r2SCAN run on Ge2Si in P-3m1, (10-10) surface, 3.4 Å film, hydrogen-capped finished: ionization potential = 5.29 eV
optB88-vdW run on Mg3RuPd2Ge3 in P-62m finished: density of states within about 0.4 eV of the Fermi level = 0.440 states/eV per atom
HSE06 run on Mo3Ir2Ni in Amm2 finished: calculated band gap = 0.00 eV
PBEsol run on CeO in Fm-3m, (001) surface, 14.8 Å film finished: density of states within about 0.2 eV of the Fermi level = 2.090 states/eV per atom
PBEsol run on WCo in R-3m, (10-10) surface, 5.4 Å film finished: density of states within about 0.2 eV of the Fermi level = 1.176 states/eV per atom, spin polarisation near the Fermi level = -14.15 %, largest spin moment on one atom = 0.907 μB
HSE06 run on Ga3NP2 in I-4m2 finished: calculated band gap = 1.11 eV
PBEsol run on orthorhombic perovskite KNbO3, point defect Se_{Nb}, 1 in 6 (remark: doubtful: the cell isn't fully relaxed) finished: substitution energy = 8.66 eV
PBEsol+D3(BJ) run on LaN2 in I4/mmm (remark: doubtful: it includes the strain energy of another functional's geometry) finished: formation energy = -1.09 eV/atom
WC run on HfWO4 in I4_1md, (110) slab, 4.8 Å film (remark: doubtful: it includes the strain energy of another functional's geometry) finished: surface energy = 1.62 J/m2
r2SCAN run on WTi2SiC4 in P3m1 finished: formation energy = -0.08 eV/atom
r2SCAN+rVV10 run on Ti2WMoC3 in P1, point defect Hf_{Ti} (site 2 of 2), 1 in 8 finished: density of states within about 0.4 eV of the Fermi level = 0.351 states/eV per atom
PET-OMat-S (machine-learned potential) run on CuIn5 in I4/mcm, (100) slab, 10.4 Å film finished: surface energy = 0.39 J/m2
optPBE-vdW run on La2Zn4SnGe3 in P-4m2, point defect Va_{La}^{0}, 30-atom cell, from the pure elements (remark: doubtful: it includes the strain energy of another functional's geometry) finished: formation energy = 2.19 eV
PBEsol run on PdCo2NiGe2 in P3m1, (11-20) slab, 4.0 Å film finished: magnetic moment = 0.53 μB/atom
MACE-MPA-0 (machine-learned potential) run on Rh2In2Sn in P4/mbm, (100) surface, 10.6 Å film finished: surface energy = 0.81 J/m2
HSE06 run on PtAgHg3Cu3 in Pmmm finished: density of states within about 0.4 eV of the Fermi level = 0.266 states/eV per atom
r2SCAN run on perovskite GdScO3, point defect Er_{Gd}, 12.5% Er finished: net spin moment of the cell = 52 μB, largest spin moment on one atom = 6.851 μB
MS2 run on orthorhombic MgGeN2 in Pna21, P substituting for N (site 2 of 2), 1 in 16 (remark: doubtful: it includes the strain energy of another functional's geometry) finished: substitution energy = 1.88 eV
r2SCAN run on Cu2CrS4, point defect Fe_{Cu} in a sheet, 1 in 8 (remark: doubtful) finished: ionization potential = 5.62 eV
mBJ run on As2S5 in C2/c, point defect Se_{S} (site 2 of 3), 10% Se finished: calculated widest gap near the Fermi level = 1.834 eV, calculated gap between filled and empty levels = 1.834 eV [observed: undoped As2S5 (amorphous): optical gap 2.2 eV (optical absorption edge)]
PBEsol run on Mg2HgZnS4 in I-42m, point defect Sb_{Zn}, 1 in 5 (remark: doubtful: the moment doesn't fit the electron count, so bands are partly filled on this k-mesh) finished: net spin moment of the cell = 0.750 μB, largest spin moment on one atom = 0.128 μB
HISS run on GdRu4Sn6 in I-42m, (100) slab, 10.2 Å film finished: density of states within about 0.2 eV of the Fermi level = 0.306 states/eV per atom, spin polarisation near the Fermi level = 14.86 %, largest spin moment on one atom = 7.146 μB
r2SCAN run on CaPd4Ge2 in P4_2/mnm, point defect Ag_{Pd}, 1 in 16 finished: density of states within about 0.4 eV of the Fermi level = 0.438 states/eV per atom
r2SCAN run on Sr2CuO3 in Immm, point defect P_{O} (next to 2 Cu), 1 in 15 finished: substitution energy = 5.72 eV
PET-MAD-S 1.6+D3(BJ) (machine-learned potential) run on TiS3 in P2_1/m, point defect Sc_{Ti}, 1 in 8 finished: substitution energy = -0.58 eV
r2SCAN+rVV10 run on PbZnS2 in P3m1, point defect Va_{Pb}^{0} (3-fold site), 32-atom cell finished: net spin moment of the cell = 1.913 μB, largest spin moment on one atom = 0.457 μB
PBEsol run on La3Fe2N3P2 in I4/mmm finished: elastic constant C33 = 343.2 GPa, elastic constant C44 = 83.13 GPa, Poisson's ratio (Hill average) = 0.263, longitudinal speed of sound in a polycrystal = 6.491 km/s, transverse speed of sound in a polycrystal = 3.681 km/s, elastic Debye temperature = 494.7 K
rev-vdW-DF2 run on Sb2STe2 in P2/m, 2D slab, 3 layers finished: calculated smallest direct gap = 0.241 eV
PBEsol+DMFT run on Ti6VSb2 in P-62m, point defect Sn_{Sb}, 1 in 6 finished: largest lasting moment of a d shell in the paramagnet = 0.220 μB, largest instantaneous moment of a d shell = 1.894 μB
PBEsol run on ordered AlP0.4Sb0.6 in R3m, (11-20) slab, 6.2 Å film (remark: doubtful: the gap is so narrow that the bands may be crossed or inverted) finished: calculated band gap = 0.04 eV
PBEsol run on Sr2SnO4 in Cmce, Te substituting for Sn, 1 in 4 finished: substitution energy = 2.78 eV
r2SCAN run on Ti4MnAu3 in P4/mmm, point defect Au_{Ti}^{0} (13-fold site), 32-atom cell (remark: doubtful: the cells may be in different spin or electronic states, so their differences needn't come from the stated change) finished: density of states within about 0.4 eV of the Fermi level = 0.814 states/eV per atom, spin polarisation near the Fermi level = 0.67 %, net spin moment of the cell = 10.28 μB, largest spin moment on one atom = 2.126 μB